[rVV10] Zr₃PtSe₈ in P3̄m1, trigonal: bulk modulus = 38 GPa
[DFT (r2SCAN)] TlInSeCl₆ in I4̄, tetragonal, -0.8% uniaxial strain along [001]: average strain perpendicular to the loading direction = 0.296 %
[DFT (r2SCAN)] RhPd₅ in P4/mmm, tetragonal (remark: without LO-TO splitting): highest optical phonon frequency at Γ = 225 cm⁻¹
[PET-OMat-S (machine-learned potential)] Hf2WC3 in P-3m1: lowest zone-center optical phonon frequency (negative if imaginary) = 82.09 cm⁻¹